| crystal | symmetry | system | method | electron work function [eV] |
|---|---|---|---|---|
| CsFe2SiAs | I4mm | (100)-oriented surface, 5.5 Å slab | GGA-PBEsol | 2.71 |